| crystal | space group | case | method | remark | result |
|---|---|---|---|---|---|
| intermetallic CeGa2Al2 | I4/mmm | (100) slab, 4.2 Å film | PBE | - | mean distance to the nearest neighbour 2.736 Å; distance between the film's outermost nuclei 2.433 Å; shortest distance between two atoms 2.634 Å |
| hexagonal Ni3Sn | - | (0001) slab, 6.3 Å film | PET-OMat-S (machine-learned potential) | - | surface energy 1.39 J/m² |
| BaNa2S2 (barium sodium sulfide) | P-3m1 | (11-20) slab, 9.1 Å film | r2SCAN | - | mean distance to the nearest neighbour 2.804 Å; distance between the film's outermost nuclei 6.696 Å; shortest distance between two atoms 2.709 Å |
| ordered CdSe0.5Te0.5 | P3m1 | (11-20) slab, 8.9 Å film | PBEsol | - | electron affinity 4.05 eV |
| intermetallic TiTaRu2 | Pmma | (100) slab, 6.7 Å film | PBE | - | mean distance to the nearest neighbour 2.639 Å; distance between the film's outermost nuclei 4.498 Å; shortest distance between two atoms 2.574 Å |
| ZrTiN2 | Pmmn | - | PBE | - | density of states within about 0.4 eV of the Fermi level 0.385 states/eV per atom |
| ZnSnO3 (zinc tin oxide) | C2/m | - | PBE | - | energy of formation -1.52 eV per atom |
| InGaAlP3 (indium gallium aluminum phosphide) | P3m1 | (11-20) slab, 5.9 Å film | PBEsol | - | electron affinity 4.96 eV |
| GaAl5N6 (gallium aluminum nitride) | P3m1 | silicon dopant on a nitrogen site (site 5 of 6), 1 in 24 | PBEsol | - | lattice constant a 3.132 Å; lattice constant c 15.51 Å; mean distance from the doped site to its 4 nearest neighbours 2.208 Å; change in volume per atom 3.278 % |
| TaTi3Si4 (tantalum titanium silicide) | Pmmm | neutral tantalum monovacancy, 32-atom cell | PBEsol | - | mean outward shift of the defect site's first shell of neighbours -0.066 Å; largest shift of a host atom 0.106 Å |
| AlSb | P3m1 | Sn substituting for Sb, under +2.25% of biaxial strain in the (0001) plane, 1 in 18 | LDA | - | lattice constant a 4.418 Å; lattice constant c 7.042 Å; mean distance from the doped site to its 4 nearest neighbours 2.644 Å; change in volume per atom 0.048 % |
| Al2Cl3F3 | Fmmm | - | r2SCAN | - | density 2.623 g/cm³; mean distance to the nearest neighbour 2.000 Å; lattice constant a 7.151 Å; lattice constant b 8.244 Å; lattice constant c 9.337 Å; mean distance from F to its 2 nearest neighbours 1.820 Å |
| YAl4N5 | C2/m | - | PBE | doubtful: it includes the strain energy of another functional's geometry | energy of formation -1.12 eV per atom |
| Si-II | - | (001) slab, 5.3 Å film | LDA | - | density of states within about 0.4 eV of the Fermi level 0.386 states/eV per atom |
| intermetallic Ag2NiSn | Pmn2_1 | (100) slab, 6.8 Å film | PBEsol | - | work function 4.66 eV |
| TiMoN2 (titanium molybdenum nitride) | P-6m2 | (11-20) slab, 8.5 Å film | LDA | - | work function 4.01 eV |